DFT-PBE gives ScPb₂SbO₆ [P4/mmm] (at 2 GPa) a relative volume change of -1.367 %.

DFT-PBE gives HfZr₂O₆ [P3̄m1] (at 4 GPa) a relative volume change of -1.604 %.

DFT-PBEsol predicts that niccolite (nickel arsenide) (at 5 GPa) has a relative volume change of -3.012 %.

DFT-PBEsol gives yttrium niobate [I4̄m2] (at 4 GPa) a relative volume change of -2.338 %.

DFT-PBEsol gives CsNaPb2Br6 [P4/mmm] (at 1 GPa) a relative volume change of -4.253 %.

DFT-PBE gives MgSnZn₂O₄ [P4̄2m] (at 4 GPa) a relative volume change of -3.472 %.

DFT-PBEsol predicts that CsLaTi₂S₆ [P6̄m2] (at 1.5 GPa) has a relative volume change of -2.427 %.

DFT-r2SCAN predicts that Hf2WMo3N6 [P3m1] (at 1.5 GPa) has a relative volume change of -0.465 %.